Calculated properties

Crystal, Symmetry, System, Method, Remark, Result
Tl2CdGeS4, I-42m, "(001) surface, 6.5 Å film", PBEsol, -, E_surf 0.8 J m⁻²
Pt9ZnSn2, P4/mmm, "neutral Sn on the Pt site (site 4 of 4), 24-atom cell, from the pure elements", HSE06, doubtful: it includes the strain energy of another functional's geometry, formation enthalpy -0.6 eV